ordered Ga₀.₂₅Al₀.₇₅N in C2/m, -1% biaxial strain in the (001) plane by DFT (r2SCAN) -> lowest optical phonon at the zone centre (negative if imaginary) 214.1 cm⁻¹, mean lattice thermal conductivity at 300 K 29.82 W/(m K), mean lattice thermal conductivity at 300 K with a single isotope of each element 30.06 W/(m K)
TaHfB₄ in P6/mmm by hybrid DFT (HSE06) -> volume 9 Å³/atom
NaScO2 in I-42d by DFT-PBEsol -> lowest optical phonon at the zone centre (negative if imaginary) 171.4 cm⁻¹, mean electronic relative permittivity 3.224, long-wavelength refractive index (mean over directions) 1.796, birefringence (extraordinary less ordinary index) 0.060
CdSb₂ in I4₁22 by DFT (r2SCAN) -> bulk modulus 34 GPa
MgO in Fm-3m by evGW0@PBEsol -> calculated smallest direct gap 7.748 eV; vs experimental value: band gap = 7.8 eV (rock-salt, approximate)
Al₂HgSe₂Te₂ in C2 by DFT-PBEsol (remark: without LO-TO splitting) -> highest zone-center phonon frequency 354 cm-1
ordered Hg₀.₄Cd₀.₆S₀.₈Se₀.₂ in R3m, +3% biaxial strain in the (0001) plane by DFT-PBEsol -> energy relative to the unstrained cell 12.94 meV/atom, mean in-plane stress, positive in tension 2.662 GPa
Y3TiO in Pm-3m by DFT (LDA) (remark: doubtful) -> formation energy -1.2 eV/atom
SnAgSb in F4̄3m, +2.25% uniaxial strain along [001], other dimensions held by vdW-DF2 -> energy relative to the unstrained cell 2.591 meV/atom, uniaxial stress, positive in tension 1.258 GPa
ordered Nb₀.₄Ta₀.₆ in C2/m, on the lattice of Nb2Mo3 by mBEEF -> density of states within about 0.2 eV of the Fermi level 1.250 states/eV per atom
Sn₂HfS₅Se in Cm by PET-MAD-S 1.6+D3(BJ) (machine-learned potential) -> shear modulus (Hill average) 22.27 GPa, Young's modulus (Hill average) 55.55 GPa, Poisson's ratio (Hill average) 0.247
Na2LiO9 in Imm2 by DFT (r2SCAN) -> volume 12 Å³/atom
ordered Ga₂.₅Al₁.₅N₃As in P3m1 by WC (remark: doubtful: it includes the strain energy of another functional's geometry) -> formation energy -0.5 eV/atom
Al3SbSe2 in Immm, at 0.5 GPa by DFT (r2SCAN) -> lattice constant a 3.914 Å, lattice constant b 5.511 Å, lattice constant c 11.73 Å, density 4.734 g/cm³, mean distance to the nearest neighbour 2.706 Å, mean distance from the Al site to its 6 nearest neighbours 2.763 Å
SnRaNa₂Se₄ in I4̄2m by PET-MAD-S 1.6 (machine-learned potential) -> formation energy -1.3 eV/atom
AuS₂Cl in C222₁, on the lattice of AuS2Br by BEEF-vdW -> lowest optical phonon at the zone centre (negative if imaginary) 37.81 cm⁻¹